We ran transition-state theory on rev-vdW-DF2//r2SCAN+rVV10 on the reaction [C2H3O2]* + Ru(EtCp)2 → EtCp* + [C2H3O2]Ru(EtCp) (Ru(EtCp)2 = bis(ethylcyclopentadienyl)ruthenium) at a full inhibitor layer of acetic acid (bound by AcOH + OH* → C2H3O2* + H2O; 0.7 per nm²) on SiOCH, modeled as methylated amorphous SiO$_2$ with 2.8 Si-CH$_3$ and 1.4 OH per nm² (1.45 nm² cell, gas at 10 Pa) (remark: not checked against measurements; a higher saddle may lie on the way; from a constrained structure, not a true saddle; one patch of a glass that a learned potential made; the slab may have a lower form; with estimated vibrations) and found that its base-10 logarithm of the per-site net rate in s⁻¹ at 150 °C, assuming no competing reactions is -29.7, its base-10 logarithm of the per-site net rate in s⁻¹ at 250 °C, assuming no competing reactions is -24.2 and its base-10 logarithm of the per-site net rate in s⁻¹ at 350 °C, assuming no competing reactions is -20.5.

When Cr single atom on free-standing graphene with a V_C defect whose 3 nearest-neighbour atoms are substituted by N is calculated with rev-vdW-DF2 on r2SCAN+rVV10 geometries (remark: the same calculation in r2SCAN+rVV10 missed its lab check), the adsorption energy at the most stable site, relative to the isolated atom (positive = bound) is 3.94 eV and the most favorable site energy, adatom on the perfect sheet as reference is -3.53 eV.

We ran HSE06-D3//r2SCAN+rVV10 on SiH3(NMe2) adsorbed on fluorinated wurtzite ZnO(10-10), with 11.9 F per nm² (coverage 0.75 per nm², intact) (remark: not checked against measurements; the surface is metastable, as it has a lower form; at best metastable, as a reacted form is lower in r2SCAN+rVV10; a bond of the surface opens) and found that its E$_{ads}$ (negative for stable adsorption) is -1.32 eV.

When Al at the (21$\bar{3}$1) TB in hcp Ru (substituting for Ru 1.3 Å from the boundary plane, one solute atom per 0.93 nm²) is calculated with DFT-r2SCAN (remark: this method missed its lab check), the segregation energy from substitutional solution in bulk ruthenium (negative when the solute is bound) is -0.55 eV.

We ran r2SCAN+rVV10 with HSE06 band edges on As$_\text{i}$ in 2H-WSe$_2$ (remark: a charge may not be stable; a lower state may be missing) and found that its (0/+2) defect level above the top of the valence band is 0.23 eV and its (0/+2) defect level below the bottom of the conduction band is 1.27 eV.

We ran DFT (LDA) on Sr and Zr co-doped wurtzite GaN (4.17% and 4.17% of cation sites, respectively) (stress-free, one quasi-random Ga44Sr2Zr2N48 cell) (remark: not checked against measurements) and found that its longitudinal acoustic velocity along c (open circuit) is 7.53 km/s.

We ran optB88-vdW//rev-vdW-DF2 on CH$_3$C(CH$_2$)NCH_ads → CH$_2$C(CH$_2$)NCH_ads + H_ads on silicon-terminated CoSi$_2$(111) (remark: the same calculation in rev-vdW-DF2 missed its lab check) and found that its activation barrier relative to the adsorbed reactant is 1.08 eV.

When the etch step (*N)2SiF2 + HF(g) → (*N)SiF3 + *NH (HF breaking the Si-N back bond; once the site has reacted with 1 HF) on amorphous Si3N4 with 4.3 NH2 and 4.3 NH per nm² (at the Si that starts bonded to F at 1.59, F at 1.61, N at 1.73 and N at 1.75 Å, whose 1.73 Å bond breaks, 1.16 nm² cell) is calculated with rev-vdW-DF2//r2SCAN+rVV10 (remark: r2SCAN+rVV10 missed its lab check on barriers; its edge-sharing tetrahedra may be unusually reactive; one patch of a glass that a learned potential made; one site of one small amorphous model; the surface is metastable, as it has a lower form), the energy barrier from the adsorbed reactants to the transition state is 1.14 eV, the transition state energy E$_{TS}$ referenced to the free reactants is 0.71 eV and the reverse activation barrier is 0.73 eV.

We ran r2SCAN-D4//ωB97X-D3(BJ) on dissociative ionization of gas-phase AlH$_2$(NH$_3$) by electron impact to give AlH(NH$_3$)⁺ + H + 2e⁻ (remark: not checked against measurements) and found that its thermochemical threshold at 0 K is 9.06 eV.

When pseudomorphic Pt on clean TiN(100) is calculated with DFT-PBEsol (remark: the same calculation in r2SCAN+rVV10 missed its lab check on wetting), the incremental formation energy per atom of layer 1 vs. unstrained bulk metal (negative values indicate wetting) is 1.11 eV, the per-atom energy of added monolayer 2 with the unstrained bulk metal as zero is 0.00 eV, the per-atom energy of added monolayer 3 with the unstrained bulk metal as zero is 0.15 eV and the γ(1 ML/substrate) − γ(bare substrate), with μ$_{metal}$ = E$_{bulk}$ is 1.99 J m-2.

We ran ωB97X-D3(BJ) on gaseous OsO2Cl⁺ (singlet, cation of: chlorodioxoosmium) and found that its harmonic vibrational frequency of mode 1 of 6 (ascending order) is 92 cm⁻¹, its harmonic vibrational frequency of mode 2 of 6 (ascending order) is 179 cm⁻¹, its harmonic vibrational frequency of mode 3 of 6 (ascending order) is 333 cm⁻¹, its harmonic vibrational frequency of mode 4 of 6 (ascending order) is 523 cm⁻¹, its harmonic vibrational frequency of mode 5 of 6 (ascending order) is 1074 cm⁻¹ and its harmonic vibrational frequency of mode 6 of 6 (ascending order) is 1155 cm⁻¹.

When the (111) surface of RhAl in Pm-3m (15.5 Å slab, with a stepped cut in a cell of 4.21 × 7.29 Å, for the Rh atom 1.55 Å below the outermost atom) is calculated with DFT-r2SCAN, the partial charge from Bader analysis is -1.93 e and the d$_{min}$(Rh-Al) is 2.49 Å.

We ran r2SCAN ΔSCF on the Li$_\text{i}$-Al$_\text{Si}$ associate in Si (charge 0, atom: Al with 4 Si at 2.37 to 2.47 Å and 1 Li at 2.44 Å, part of the defect) (remark: such values missed their lab check, which had only other elements; one k-point can split like atoms by about 0.3 eV) and found that its Al 2p XPS chemical shift vs. Al on the Si site (q = -1) is 0.56 eV, its initial-state term of ΔE$_B$(Al 2p) (reference: Al on the Si site, defect charge -1) is 0.56 eV and its final-state screening term in ΔE$_B$(Al 2p) relative to Al_Si(q = -1) is 0.00 eV.

When an O atom (bonded to 2 In and 1 Ga; 3.67 Å from the defect) at interstitial H (charge -1; as a hydroxyl; nearest metals Ga at 2.5 Å, In at 2.6 Å, Ga at 2.6 Å, In at 2.8 Å and Ga at 2.9 Å) in amorphous ternary oxide containing indium and gallium in a mole ratio of 1 to 2 is calculated with DFT-r2SCAN (remark: such values missed their lab check; a learned potential made the glass; metals trap two of the electrons, and in HSE06 such forms are almost never as stable as charge +1; includes a lasting rearrangement of the glass), the C_Q(¹⁷O) is 4.76 MHz and the electric field gradient asymmetry parameter is 0.55.

We ran PBEsol + Kubo-Greenwood on a random distribution of Al on the W sublattice of Al$_5$W in P6$_3$22 (6.2 per 100 lattice sites, or 38% of the W sites, atoms at rest, averaged over directions) (remark: not checked against measurements) and found that its ρ$_0$ is 92.3 μΩ·cm and its specific residual resistivity of the defects ρ$_0$/c is 15 μΩ cm per % of sites.

When Ni$_\text{Hf}$ in m-HfO$_2$ (net spin 1 μB at charge +1 and 2 μB at charge 0) is calculated with DFT-r2SCAN (remark: the same atoms are lower as another defect; the spin is unsure; a lower electronic state was found; the host also self-traps holes; such barriers missed their lab check, and real ones can be far lower), the classical barrier for hole capture at charge state 0 (configuration-coordinate diagram) is 0.03 eV and the Marcus-theory energy barrier to hole capture, initial charge 0 is 0.03 eV.

We ran DFT-r2SCAN on a free-standing [100] nanowire (d = 0.55 nm) of Al in Fm$\bar{3}$m (6 atoms per repeat) (remark: not checked against measurements; partly reconstructed from the ideal cut) and found that its formation energy per atom relative to the parent bulk crystal at 0 K is 0.910 eV atom⁻¹ and its effective surface energy γ$_{eff}$ at 0 K (excess energy per nominal area) is 1.27 J m-2.

When the gas-phase reaction AsBr3 + NH3 → AsBr2(NH2) + HBr is calculated with transition-state theory on r2SCAN-D4//PBE0-D3(BJ) (remark: not checked against measurements; the saddle lies below the separated products; the barrier from the reactants' complex may be much higher), the log10 of the reaction frequency per molecule (s⁻¹) in 100 Pa of co-reactant at 200 °C is -0.6, the log10 of the reaction frequency per molecule (s⁻¹) in 100 Pa of co-reactant at 300 °C is 0.0 and the log10 of the reaction frequency per molecule (s⁻¹) in 100 Pa of co-reactant at 400 °C is 0.4.

We ran PBEsol ΔSCF on r2SCAN+rVV10 geometries on an F atom (in F2N; bonded to N, and to Ti of the surface) of reacted NF3 (split into F2N (on Ti) and F (on Ti)) on TiN(111) with a complete O monolayer at the would-be N positions and 1/3 ML of H bound to O (coverage 1.08 per nm²) (remark: its lab check passed, but had no case like this; an idealized termination; other products may be lower) and found that its binding energy E$_b$ of the fluorine 1s level with respect to the Fermi energy after calibration to one experimental line is 685.66 eV.

We ran ωB97X-D3(BJ) on gaseous GaCl(NEtMe)⁺ (singlet, cation of: chloro(ethylmethylamido)gallium) (remark: the ion is at best metastable) and found that its Ga Hirshfeld charge is 0.75 e, its Cl Hirshfeld charge is -0.02 e and its sum of Hirshfeld atomic charges over the ethylmethylamido ligand is 0.26 e.

We ran PBE0-D3(BJ)//ωB97X-D3(BJ) on the gas-phase dissociation SnH2(C2H4) → SnH2 + C2H4 (remark: not checked against measurements) and found that its BDE at 0 K is 0.64 eV.

We ran DFT-r2SCAN on tetragonal (P42/nmc) Hf0.25Zr0.75O2 with uncompensated vacancies on 1.56% of the O sites (stress-free, one quasi-random Zr24Hf8O63 cell) (remark: not checked against measurements) and found that its ⟨ε$_∞$⟩ is 5.17.

When Cd$_3$In in Pm$\bar{3}$m is calculated with DFT-r2SCAN (remark: not checked against measurements; the lattice has imaginary phonons at 295 K in one or more functionals), the closed electron pocket share of the Fermi surface area is 77 %, the S$_F$,open/S$_F$,total is 20 % and the closed hole pocket share of the Fermi surface area is 3 %.

We ran ωB97M-V/C-PCM//B3LYP-D4 on Ge-H bond oxidation by H$_2$O$_2$ in water (SiGe cluster model Ge(SiH$_3$)$_3$-H) (3 further explicit waters, etchant at 1 mol/L, one-step oxidation) (remark: this method missed its lab check; B3LYP-D4 and ωB97M-V disagree, so the saddle may be misplaced; probably too high, as this functional overestimates saddles with a long O-O bond; ωB97M-V's barriers for Ge and SiGe are far above those from measured etch rates) and found that its ΔG‡(25 °C, largest rise from reactants or any earlier minimum) is 166.6 kJ/mol and its base-10 logarithm of the per-bond Eyring rate in s⁻¹ at 25 °C and an etchant concentration of 1 mol L⁻¹ is -16.4.

We ran ωB97M-V//ωB97X-D3(BJ) on the gas-phase ion-pair formation e⁻ + Ga(OAc)2 → Ga(OAc)⁺ + OAc⁻ + e⁻ (remark: not checked against measurements) and found that its thermochemical threshold at 0 K is 8.05 eV.

We ran ωB97X-D3(BJ) on the formation of SiH$_3$ and HBr from SiH$_4$ and a free Br atom via gas-phase abstraction and found that its reacting Si-H bond length in reactant 1 is 1.48 Å, its first-reactant Mayer bond order for the Si–H bond that undergoes reaction is 0.96 and its Hirshfeld charge q_Si in reactant 1 is 0.29 e.

We ran DFT-PBEsol on Mo$_\text{Co}$ in Co in Fm$\bar{3}$m (remark: the same calculation in RPBE missed its lab check) and found that its defect relaxation volume is 2.6 Å³, its strain derivative of the formation energy under tensile biaxial strain in the (111) plane is -56 meV/% and its strain coefficient of the formation energy for uniaxial stress along [100], tension positive is -10 meV/%.

We ran DFT-r2SCAN on ZrPdGe in Pnma (r2SCAN structure, axes b < a < c) (remark: its Fermi surface is small, so slight doping could change this greatly) and found that its ballistic conductance per unit area across the (001) plane is 0.0363 ×10¹⁵ S/m², its ballistic conductance per unit area across the (100) plane is 0.0349 ×10¹⁵ S/m², its ballistic conductance per unit area across the (010) plane is 0.0506 ×10¹⁵ S/m², its ballistic conductance per unit area across the (110) plane is 0.0484 ×10¹⁵ S/m², its ballistic conductance per unit area across the (101) plane is 0.0361 ×10¹⁵ S/m² and its ballistic conductance per unit area across the (011) plane is 0.0479 ×10¹⁵ S/m².

We ran transition-state theory on r2SCAN+rVV10 on the reaction SiH2Cl2(g) → SiH2Cl* + Cl* (dissociative adsorption) at the two atoms of one dimer (bare Si and bare Si) on H-precovered Si$_{0.5}$Ge$_{0.5}$(001)-(2×1), reaction site excepted (2.46 nm² cell) (remark: this method missed its lab check on barriers; one random arrangement of the alloy) and found that its log k (base 10, s⁻¹) referenced to the adsorbed state, T = 800 °C is 11.2 and its log k (base 10, s⁻¹) referenced to the adsorbed state, T = 1000 °C is 11.3.

When a Si dangling bond (backed by three Si, a model of the Pb1 centre) with added H near the interface of Si(001)/SiO$_2$ interface, model 3 (1.1 Å into the Si from interface 1) is calculated with DFT-r2SCAN (remark: one site in one model; this method missed its lab check), the d(Si-H), q = 0 is 1.475 Å, the ν̃_harm(Si-H), charge state 0 is 2282 cm⁻¹, the anharmonic Si–H stretching frequency, charge state 0 is 2220 cm⁻¹, the harmonic Si-D stretch wavenumber at charge state 0 is 1642 cm⁻¹ and the anharmonically corrected Si-D stretch wavenumber for charge state 0 is 1610 cm⁻¹.

We ran rev-vdW-DF2//r2SCAN+rVV10 on W(CO)$_6$ on the bare p(2×2)-reconstructed Ge(100) surface with buckled dimers (coverage 0.78 per nm², reacted: split into WC5O5 (on Ge) and CO (on Ge), 1 W-C bond opened) (remark: the same calculation in r2SCAN+rVV10 missed its lab check; other products may be lower) and found that its reactive adsorption energy relative to the gas-phase molecule (negative = exothermic) is -0.78 eV.

We ran r2SCAN (VASP) on interstitial H at the intrinsic stacking fault on (111) in Au in Fm-3m and found that its hydrogen Bader net charge at the most energetically favourable site within the fault is 0.0 e, its minimum H–Au separation for the most stable site within the fault is 1.890 Å, its Bader charge of H far from the fault is 0.0 e, its distance from H to its nearest Au neighbor in the bulk-like region far from the fault is 1.895 Å and its relaxation volume at a bulk-like site far from the fault plane is 4.8 Å³.